Calculated properties

| Formula | Symmetry | System | Method | Result |
|---|---|---|---|---|
| TaNbMo2 | Fm-3m | - | SevenNet-l3i5 (machine-learned potential) | θD from the mean sound velocity 258.4 K |
| BiGaO3 | Cm | +1% biaxial strain in the (001) plane | revM06 | computed minimum direct band gap 6.151 eV |